Simulation summary

Pr₁₇Dy₆ScO₃₆ (P1, No. 1) was studied in r2SCAN, where its energy of formation equals -3.66 eV/atom.
Within HSE06, Mg₂CdS₃ (Fdd2, No. 43) is found to have a calculated band gap of 3.57 eV.
TiCoPt (Cmcm, No. 63) was studied in r2SCAN, where its density equals 12.15 g/cm³, its energy above competing phases equals 59 meV/atom, its cohesive energy equals 5.64 eV/atom and its states at Fermi level equals 0.54 per eV per atom.
Within r²SCAN+rVV10, AuGaTe₂ (I-42d, No. 122) (spin polarization neglected) is found to have a density of 7.32 g/cm³, a cohesive energy of 3.19 eV/atom and a states at Fermi level of 0.002 per eV per atom.
KBa₁₆Cu₁₅O₂₄ (Cm, No. 8) was studied in r²SCANh, where its volume equals 21.1 Å³/atom.
Within r2SCAN, Tb₂RuGe₂ (C2/m, No. 12) is found to have a shear modulus of 55 GPa and a Young's modulus of 141 GPa.
CaHfS3 (Pnma) was studied in HSE06, where its calculated least direct gap equals 2.32 eV and its calculated band gap with spin-orbit coupling equals 2.27 eV.
the (001) ZrNbB₂ surface (Amm2, No. 38) was studied in RPBE, where its adsorption energy of O by RPBE equals -1.884 eV.
Within r²SCAN+rVV10, Bi₂SnTe₄ (R-3m, No. 166) is found to have an energy of formation of -0.27 eV/atom. As measured, it has a formation enthalpy of -170.5 kJ/mol (298 K, EMF).
Within r2SCAN, the (110) La₁₆IrSi₁₁ surface (P-4, No. 81) is found to have a surface energy of 1.02 J/m2.
Fe₆CoGe (R-3m, No. 166) was studied in r2SCAN, where its net moment equals 2.21 μB/atom.
Within r²SCANh, TlPrTe₄ (P4/nbm, No. 125) (remark: 4f levels left out) is found to have a calculated least direct gap of 1.79 eV and a calculated band gap with spin-orbit coupling of 0.73 eV.
ScZr₂N₃ (Immm, No. 71) was studied in r2SCAN, where its elongation of the equilibrium shape equals 1.02, its flatness of the equilibrium shape equals 1, its mean surface energy of the equilibrium shape equals 1.574 J/m², its formation energy of a 5 nm particle equals -1.880 eV per atom and its sphericity of the equilibrium shape equals 0.81.
Within r2SCAN, the (211) Nb₁₁W₅ surface (Pm-3m, No. 221) is found to have a surface energy of 2.88 J/m2.
Within G0W0 with spin-orbit coupling, YScSe₃ (Pnma, No. 62) is found to have a calculated band gap of 2.51 eV.
the (116) Ni₃Pt₄Ga surface (I4/mmm, No. 139) was studied in r2SCAN, where its surface energy equals 1.83 J/m2.
Mg7Al22O40 (Cm) was studied in HSE06, where its calculated least direct gap equals 4.71 eV.
Within rev-vdW-DF2, Ba₂PtCu (R3m, No. 160) is found to have a net moment of 0.00 μB/atom.
InSe (indium(II) selenide) (P-3m1, No. 164) was studied in r²SCAN+rVV10, where its density equals 5.47 g/cm³, its energy above competing phases equals -37 meV/atom and its cohesive energy equals 3.32 eV/atom. Measurements on InSe (phase not stated) find a density of 5.55 g/cm³.
Neutral V_O in LN-type zinc tin trioxide (O-rich conditions) was studied in HSE06, where its defect formation energy equals 4.14 eV.
Ta2V2C3 (C2/m) was studied in revTPSS, where its energy of formation equals -0.68 eV/atom.
Within r2SCAN, the (20-3) AlB₁₅As₈P₈ surface (C2, No. 5) is found to have a surface energy of 1.58 J/m2.
Within r2SCAN, the (201) Hf₂NbSi₂ surface (P4/mbm, No. 127) is found to have a work function of 4.29 eV.
Within r2SCAN, the (10-12) Fe₃GaAl₂ surface (P6₃/mmc, No. 194) is found to have a work function of 4.25 eV.
Within r2SCAN, Rb₃GdBr₆ (C2, No. 5) (remark: the magnetic order is undecided) is found to have a largest atomic moment of 6.97 μB, a magnetisation of 0.18 T and a lead of parallel spins over the best other order of 0.0 meV per magnetic atom.
BeGa₂O₄ (P2₁/m, No. 11) was studied in r2SCAN, where its energy of formation equals -2.29 eV/atom.
Within HSEsol, PtZn₁₅Sn₁₆Sb₃₂ (P-4, No. 81) is found to have a density of 5.88 g/cm³ and an energy above competing phases of 32 meV/atom.
Within r2SCAN, HfZr7 (P-6m2) is found to have an energy of formation of 0.01 eV/atom.
Within r²SCAN+rVV10, the (11-2) surface of CaZn2Si2 (C2/m) is found to have a work function of 4.14 eV.
the (001) Sr₃CaHf₄O₁₂ surface (P4/mmm, No. 123) was studied in r2SCAN, where its surface energy equals 1.21 J/m2.
hexagonal tantalum heminitride (P-31m, No. 162) was studied in r2SCAN, where its volume equals 13.3 Å³/atom.
The (111) surface of Nb3Ni (Pm-3n) was studied in r2SCAN (remark: on (111), with the saddle 0.72 eV below the gas), where its barrier to splitting gaseous H2O in r2SCAN equals 0.00 eV.